4H-SiC in P63mc, Ca on Si's site, 4H polytype, charge 0, spin 1, on the quasi-cubic site of Si, about Cs symmetry, nucleus: C with 3 Si at 1.81 to 1.82 Å and 1 Ca at 2.23 Å, 3.72 Å from the atom with the most spin; HSE; ¹³C isotropic hyperfine parameter a_iso: 7.26 MHz; ¹³C anisotropic hyperfine parameter b (A∥ = a + 2b): 7.83 MHz; spin-up minus spin-down electron count in the atom's Voronoi cell: 0.155 electrons; atomic s spin population ρs (PAW sphere): 0.005 electrons; p contribution to the site's PAW-sphere spin magnetisation: 0.087 electrons
C in Fd-3m, Ni on C's site, charge -1, spin 3/2, about Td symmetry, nucleus: C with 4 C at 1.52 to 1.54 Å, 5.05 Å from the atom with the most spin, mean of 12 alike; r2SCAN on HSE06 geometries (remark: in a test radical the isotropic part was over 25% off the all-electron value); ¹³C isotropic hyperfine parameter a_iso: 1.36 MHz; ¹³C anisotropic hyperfine parameter b (A∥ = a + 2b): 0.33 MHz